DFT results

crystal	space group	theory	result
GdMg₃	Pm3̄m	r2SCAN	bulk modulus 39 GPa
Ruddlesden-Popper Sr₃Mn₂O₇	-	PBEsol+DMFT at 600 K, paramagnetic	largest instantaneous local moment along one axis by DMFT 3.14 μB; paramagnet's largest lasting local moment along one axis by DMFT 2.9 μB; gap of the paramagnet by DMFT 0.9 eV